Simulation summary

Crystal & Symmetry & Theory & Average distance from the Bi site to its first coordination shell [angstrom] \\
\hline
FeAuBi$_{4}$ & No. 10 & GGA-PBEsol & 2.788 \\